Simulation summary

Q: What does HSE give for CeTeF (P4/nmm)?
A: The largest spin moment on one atom is 0.985 μB.

Task: estimate the GGA-PBEsol result for N<sub>O</sub> in IrK<sub>4</sub>O<sub>4</sub> (C2/m, no. 12) (1 in 16) (remark: doubtful: two programs disagree under PBEsol).
Answer: largest spin moment on one atom 1.273 μB